Q: What does r2SCAN (VASP, relaxed) give for Se_Si at the a-Ti0.33Si0.67/Si contact (plane 1, site 1, 4 Si neighbours, sample 2)?
A: The segregation energy from the bulk is -1.52 eV, the shift of the electron barrier is -0.364 eV and the volume added by the dopant is 8.91 Å³.

Q: What does r2SCAN (VASP, relaxed) give for sulfur incorporated interstitially in an amorphous Ti0.50Si0.50 film contacting Si (site 1 of sample 23, with 2 titanium and 3 silicon neighbors)?
A: The segregation energy from the bulk is -3.57 eV, the shift of the electron barrier is -0.0547 eV and the volume added by the dopant is 4.51 Å³.

Q: What does r2SCAN (VASP, relaxed, force limit: 0.015, k points: 4) give for P_Si at the a-Ti0.33Si0.67/Si contact (plane 5, site 2, 4 Si neighbours, sample 1)?
A: The segregation energy from the bulk is -0.365 eV, the shift of the electron barrier is -0.987 eV and the volume added by the dopant is -1.61 Å³.

Q: What does r2SCAN (VASP, relaxed) give for a-Ti0.50(Si,Ge)0.50/Si0.5Ge0.5 interface model 3 with Sb_Ge in plane 3 (site 4, first shell of 2 Ge and 2 Si)?
A: The segregation energy from the bulk is -0.802 eV, the shift of the electron barrier is -0.400 eV and the volume added by the dopant is 12.6 Å³.

Q: What does r2SCAN (VASP, relaxed) give for B for Ge in the film (site 1, with 1 Ti and 4 Ge as neighbours) at a contact of amorphous Ti0.33(Si,Ge)0.67 on Si0.5Ge0.5, sample 2?
A: The segregation energy from the bulk is 0.219 eV, the shift of the electron barrier is 0.124 eV and the volume added by the dopant is -9.99 Å³.

Task: estimate the PET-MAD (a learned potential, unrelaxed) result for Sn substituting for Si in atomic layer 2 of the interface between amorphous Ti0.50Si0.50 and Si (site 4, coordinated by 1 Ti and 4 Si, sample 15).
Answer: segregation energy from the bulk -0.227 eV

Task: estimate the PET-MAD (a learned potential, unrelaxed) result for wide sample 7 of the contact of amorphous Ti0.50(Si,Ge)0.50 on Si0.5Ge0.5 with Ge replaced by S at plane 3, site 5 (2 Ge and 2 Si neighbours).
Answer: segregation energy from the bulk -0.629 eV

Task: estimate the HSE06 + spin-orbit coupling result for Sb_Si at the a-Ni0.50Si0.50/Si contact (plane 3, site 3, 4 Si neighbours, sample 4).
Answer: segregation energy from the bulk -0.835 eV and shift of the electron barrier -0.824 eV